Compound; Space group; System; Method; Remark; Result
an O vacancy with added NH near the interface of monoclinic HfO2(001) on amorphous SiO2; -; 2.0 Å into the amorphous SiO2 from interface 1; hybrid DFT (HSE06); "one site in one model; not checked against measurements"; "binding energy (positive if bound) relative to a free NH radical (charge +2 before and after) 1.66 eV; binding energy (positive if bound) relative to a free NH radical (charge +1 before and after) 4.29 eV; binding energy (positive if bound) relative to a free NH radical (Fermi level at mid-gap of monoclinic HfO2) 3.80 eV"
a single Sn adatom at a close-packed step of Rh(100); -; -; DFT (PBEsol); -; energy at the step's foot relative to the terrace -0.390 eV
(La, Na) co-doped SrZrO3 perovskite (1 La and 1 Na on Sr sites per 8 f.u.); -; most stable of the arrangements considered, mechanically free, symmetry Pm, pseudocubic a, b, c from shortest to longest; DFT-LDA; "the same calculation in r2SCAN+rVV10 missed its lab check; the cell is polar, so this may be a frozen ferroelectric's response"; "soft-mode frequency along a 220 cm-1; soft-mode frequency along b 217 cm-1; soft-mode frequency along c 79 cm-1; soft-mode share of the ionic permittivity along a 0.36; soft-mode share of the ionic permittivity along b 0.10; soft-mode share of the ionic permittivity along c 0.12"
cubic ordered Ga0.75Al0.25P; P-43m, no. 215; Re_Ga, alloy with an ordered atomic arrangement; DD-RSH-CAM; -; "distance from the Re atom to its nearest neighbour, P (charge +2) 2.29 Å; displacement of the Re atom from the lattice site (charge +2) 0.02 Å; distance from the Re atom to its nearest neighbour, P (charge +1) 2.29 Å; displacement of the Re atom from the lattice site (charge +1) 0.01 Å; distance from the Re atom to its nearest neighbour, P (charge 0) 2.29 Å; displacement of the Re atom from the lattice site (charge 0) 0.01 Å"
(100) face of bare copper; -; ordered monolayer of the phosphonic acid C11H23O3P (R-PO(OH)2 → RPO3H* + ½ H2, R = undec-10-enyl), 4.51 molecules/nm², 2 per cell; BEEF-vdW on rev-vdW-DF2 geometries; "this kind of calculation missed its lab check; such changes were mostly too negative"; change in work function on coating -0.41 eV
O interstitial near the amorphous HfO2/amorphous InGaZn4O7 interface; -; 4.0 Å from interface 2 in a-InGaZn4O7, bonded to 1 O for q = +2 and to 4 Zn for q = -2; TASK; "one site in one model; the glass itself may hold the carrier; the same calculation in HSE06 missed its lab check"; transition level above valence band of amorphous InGaZn4O7 (0/-2) 0.68 eV
amorphous Ga-Zn oxide (Ga:Zn = 5:1); -; "O atom (bonded to 3 Ga; 3.37 Å from the defect) at an O vacancy (charge 0; the missing O was bonded to 3 Ga; nearest metals Ga at 1.5 Å, Ga at 1.7 Å, Ga at 2.9 Å, Ga at 3.0 Å and Zn at 3.5 Å)"; DFT (r2SCAN); "not checked against measurements; a learned potential made the glass; with the core hole its sign may differ"; "initial-state O 1s binding-energy shift (relative to its element's mean in the defect-free film) 0.34 eV; initial-state O 1s binding-energy shift (relative to the same atom without the defect) -0.19 eV"
gas-phase dissociation Pt(OH)(dmap) → Pt(dmap) + OH; -; dmap: 1-dimethylamino-2-propoxo; ωB97M-V//ωB97X-D3(BJ); not checked against measurements; bond dissociation energy at 0 K 3.94 eV
monoclinic ZrO2; P21/c; Mg on Zr's site next to Ta on Zr's site, charge 0, spin 1/2, about C1 symmetry, nucleus: O with 2 Zr at 2.02 Å and 1 Mg at 2.12 Å, 2.73 Å from the atom with the most spin; r2SCAN on HSE06 geometries; this charge is never the stable one; "quadrupole coupling eQVzz/h of ¹⁷O 1.26 MHz; net spin on the atom (in its Voronoi cell) 0.053 electrons"
SiHCl2 adsorbed on Si-terminated Mo3Si(110) precovered with 17.7 Mo per nm²; -; 1.35 nm² cell; rev-vdW-DF2; an adsorbed state may be short-lived; "shortest bond from adsorbate Cl to surface Mo 2.54 Å; shortest bond from adsorbate Si to surface Mo 2.49 Å; Cl-Si bond length within the adsorbate 2.23 Å; Si-H bond length within the adsorbate 1.50 Å"
MoO2F2 on Mo(110) with 10.7 preadsorbed NH per nm²; -; slab area 1.12 × 10⁻¹⁴ cm² per cell; r2SCAN+rVV10//rev-vdW-DF2; "the same calculation in rev-vdW-DF2 missed its lab check on clean surfaces; the layer rearranges into a higher form than its reference, and a lower one may exist"; adsorption energy (negative if bound) -3.17 eV
amorphous phase of GeS2; -; reaction Ge-S + HBr → Ge-Br + H-S of one molecule with one Ge-S bond, one 2.21 Å bond taken as typical, in a 98° Ge–S–Ge linkage with 4 S on the attacked Ge and 2 Ge on the leaving-group S, reactant state with the molecule nearby; r2SCAN+rVV10; a learned potential made the glass; "Bader charge of the attacked Ge 1.34 e; Bader charge of the leaving S -0.69 e; Bader charge of the molecule's Br -0.24 e; Bader charge of the transferred H 0.20 e"
NH2(ads) on bare β-phase Si3N4(10-10); -; adsorbed as the whole molecule, 0.76 per square nanometre; ωB97M-V//r2SCAN+rVV10; "not checked against measurements; a bond of the surface opens"; adsorption energy (negative if bound) -4.28 eV
alpha-quartz GeO2; P3121; S on O's site, charge +1, spin 1/2, about C1 symmetry, nucleus: O with 2 Ge at 1.75 to 1.76 Å, 2.94 Å from the atom with the most spin; DD-PBE0 on HSE06 geometries; a lower, rearranged state exists; "isotropic ¹⁷O hyperfine coupling a -22.6 MHz; axial ¹⁷O hyperfine coupling b (A∥ = a + 2b) -5.38 MHz; quadrupole coupling eQVzz/h of ¹⁷O -7.30 MHz; net spin on the atom (in its Voronoi cell) 0.035 electrons"
Pd substituting for one Ni atom 5.2 Å beneath the (100) surface of ferromagnetic Ni; -; -; rev-vdW-DF2; -; "height of Pd above the clean surface's top atoms -5.16 Å; displacement of Pd from the lattice site 0.03 Å; distance from Pd to the nearest Ni 2.51 Å; Bader charge of Pd -0.31 e; change in the slab's magnetic moment -0.2 μB; largest displacement of a host atom 0.09 Å"
indium zinc oxide (amorphous, 2 In per 1 Zn); -; nearest metal to an H on metal at an O vacancy holding one H (charge +1); LAK ΔSCF on r2SCAN geometries; "not checked against measurements; a learned potential made the glass; some sites aren't minima in HSE06; some sites include a lasting rearrangement of the glass"; scatter (1σ) of the core-level In 3d binding-energy shift (over 17 sites where that is In) 0.26 eV
clean (0001) surface of cobalt; -; C atom (bonded to 2 H, C and S) of intact adsorbed BuSH, coverage 1.19 × 10¹⁴ cm⁻²; PBEsol ΔSCF on r2SCAN+rVV10 geometries; "not checked against measurements; at best metastable, as a reacted form is lower"; core-level C 1s binding-energy shift (relative to C bonded to 2 H, C and S in gaseous BuSH, after adding the adsorbate-free surface's work function) -1.21 eV
Si0.5Ge0.5(100)-(2×1):H surface (initially one H per dimer atom) with HCl added at a coverage of 0.8 nm⁻²; -; recoil ejection of SiCl from the surface, Si at z_top − 1.93 Å (z_top = highest atom), SiCl kicked as one unit along the outward normal, bonded to the surface via 1 Si-Si and 2 Si-Ge, A = 1.22 nm², T = 0 K; DFT (r2SCAN); not checked against measurements; frozen-atom removal energy (to take neutral SiCl far away with every atom frozen) 6.04 eV
Si–H bond cleavage in SiH(SiH3)2-H (Si cluster model) by H2O in aqueous solution; -; associative reaction in pure water with 6 more waters included explicitly; ωB97M-V/C-PCM//B3LYP-D4; "this method missed its lab check; the change with temperature is unreliable"; "log10 of the Eyring rate per bond in s⁻¹ (80 °C, in pure water) -6.4; log10 of the Eyring rate per bond in s⁻¹ (160 °C, in pure water) -4.5"
lone Zr adatom at a square-microfaceted A step on Re(0001); -; -; transition-state theory on RPBE with r2SCAN+rVV10's prefactor; the same calculation in r2SCAN+rVV10 missed its lab check on barriers; "rate per path of hopping on the terrace (25 °C) 1.6e+10 s⁻¹; rate per path of hopping on the terrace (100 °C) 4.2e+10 s⁻¹"
alpha-Al2O3; -; Fe_i, minimum-energy configuration at every charge state; hybrid DFT (HSE06); "the spin is unsure; not checked against measurements"; "change in formation energy at a hydrostatic volume change of -1.5% (charge +2, Fermi level at the valence band top) 244 meV; change in formation energy at a hydrostatic volume change of +1.5% (charge +2, Fermi level at the valence band top) -234 meV; change in formation energy at -2% biaxial strain in the (001) plane (charge +2, Fermi level at the valence band top) 370 meV; change in formation energy at +2% biaxial strain in the (001) plane (charge +2, Fermi level at the valence band top) 96 meV; change in formation energy at -1% strain under uniaxial stress along [100] (charge +2, Fermi level at the valence band top) 66 meV; change in formation energy at +1% strain under uniaxial stress along [100] (charge +2, Fermi level at the valence band top) 17 meV"
gaseous imidazole; -; -; binary-encounter-Bethe (BEB) theory on G0W0 levels//ωB97X-D3(BJ); not checked against measurements; "total electron-impact ionization cross section at 70 eV 11.0 Å²; total electron-impact ionization cross section at 100 eV 10.8 Å²; total electron-impact ionization cross section at 200 eV 8.68 Å²; total electron-impact ionization cross section at 500 eV 5.15 Å²; total electron-impact ionization cross section at 1000 eV 3.13 Å²"
Cl-covered Si(110); -; neutral N atom on Si's site, slab model with a 1.25 nm² lateral cell; RPBE//r2SCAN+rVV10; "r2SCAN+rVV10 missed its lab check; includes the strain of a crowded layer"; segregation energy from the sixth atomic layer to the top atomic layer, with that site's Cl gone to the gas as ½ Cl2 (negative if favourable) -1.83 eV
bare Al(111); -; gain peak (mostly the umbrella of CH3 bonded to C) in the infrared difference spectrum (after less before, reacting groups only, field normal to the surface, 20 cm-1 line width) of the step Ru(dmbd)(CO)3 → Ru(dmbd)(CO)2* + CO* (dmbd = 2,3-dimethylbutadiene), 1.1 nm² cell; r2SCAN+rVV10; "not checked against measurements; the product may have lower forms"; infrared intensity gained (per cell, as that of one line of the same height) 1.8 km/mol
gallium zinc oxide (amorphous, 1 Ga per 1 Zn); -; O atom (neighbours Ga at 1.83 Å (which has 4 O), Zn at 1.97 Å (4 O), Zn at 2.03 Å (5 O)), defect-free, quenched sample 8, rearranged to a lower-energy structure, broadened by 1 eV, energy axis aligned to the experimental ZnO peak; r2SCAN with a full core hole; "such values missed their lab check; a learned potential made the glass"; "onset of the O K-edge absorption (where the cross-section reaches 0.25 Mb) 531.66 eV; centroid of the O K-edge absorption (over 528 to 548 eV) 538.43 eV; peak energy of the O K-edge absorption (1st of 4 peaks) 533.7 eV; peak energy of the O K-edge absorption (2nd of 4 peaks) 536.0 eV; peak energy of the O K-edge absorption (3rd of 4 peaks) 538.6 eV; peak energy of the O K-edge absorption (4th of 4 peaks) 541.0 eV"
gaseous CoCp(CO)(SMe2); -; name: carbonyl(cyclopentadienyl)(dimethyl sulfide)cobalt; r2SCAN-D4//ωB97X-D3(BJ); not checked against measurements; anion vertical detachment energy (the anion is in loosely held pieces) 1.70 eV
short-circuited Al(111)/wurtzite Al0.67Sc0.33N(0001)/Al(111) capacitor; -; 8 cation planes thick, ordered alloy with zigzag chains of the rarer cation, fcc Al strained to fit the film, abrupt single-domain model, polarized from bottom to top, with one N vacancy in the layer of cation plane 5 from the bottom, one per 55 Å², neutral cell; PBEsol with a finer k-mesh on r2SCAN+rVV10 geometries; "not checked against measurements; an electrode reconstructed"; vacancy formation energy (relative to N2 at 0 K, uncorrected) 4.51 eV
tetragonal SiO2; P4_12_12, no. 92; α-cristobalite, shear on (011) along [100], other stresses relaxed; DFT (r2SCAN); past the first instability in r2SCAN; "shortest Si-O distance (among the unstrained crystal's neighbours, at the highest stress) 1.6 Å; longest Si-O distance (among the unstrained crystal's neighbours, at the highest stress) 1.67 Å"
Cl-terminated Ge(100)-(2×1) (one Cl on each dimer atom) after adsorption of 6.3 O per nm²; -; reaction 1/2 O2(g) → O(surface), periodic surface cell, 1.28 nm² in area; rev-vdW-DF2//r2SCAN+rVV10; "r2SCAN+rVV10 missed its lab check on metals; a rebuilt layer, which a real surface needn't reach"; "mean reaction energy (from zero up to this coverage) -2.39 eV; mean reaction energy (from 3.1 per nm² up to this coverage) -2.50 eV"
cubic ordered In0.25Al0.75As; P-43m, no. 215; Co_Al, alloy with an ordered atomic arrangement; hybrid DFT (HSE06); "less sure for a partly filled d or f shell; a charge may not be stable; this method missed its lab check"; "transition level above valence band (+1/0) 0.01 eV; transition level below conduction band (+1/0) 2.14 eV"
gallium zinc oxide (amorphous, 2 Ga per 1 Zn); -; O atom (bonded to 1 Ga and 2 Zn at 1.79 to 2.00 Å), non-defective cell, melt-quench realization 3; r2SCAN with semicore states; "such values missed their lab check; a learned potential made the glass; the sign means little, as η is near 1"; quadrupole coupling C_Q of ¹⁷O -4.51 MHz
amorphous phase of As2Se3; -; one N2 molecule, at the limiting aperture of a single model cell, centered 2.2 Å from the closest atom of the undeformed glass, with a nearest contact of 2.96 Å from diffusant N to network As; rev-vdW-DF2 on r2SCAN+rVV10 geometries; "not checked against measurements; a learned potential made the glass; a lower path may be missing"; "barrier to permeation (highest point of the easiest path through the glass, relative to the free gas) 0.67 eV; barrier to diffusion (highest point of the easiest path through the glass, relative to the lowest site) 0.80 eV"